DFT results

Calculations on VPtTe4 in P2/m with HSEsol yield a net magnetic moment of 0.30 μB/atom.